Calculations on SrAlSnH [P3m1] with r2SCAN yield a ratio of bulk to shear moduli (K/G) of 1.30, a longitudinal sound velocity v_L of 4.56 km/s, a transverse sound velocity of 2.81 km/s, an average acoustic velocity of 3.10 km/s, a Debye temperature θ_D of 327 K and a minimum lattice thermal conductivity of 0.71 W/m·K.

Calculations on LaAgSn2Se4 [P2/m] with r2SCAN+rVV10 yield a ratio of bulk to shear moduli (K/G) of 2.53, a longitudinal sound velocity v_L of 3.77 km/s, a transverse sound velocity of 1.92 km/s, an average acoustic velocity of 2.15 km/s, a Debye temperature θ_D of 214 K and a minimum lattice thermal conductivity of 0.47 W/m·K.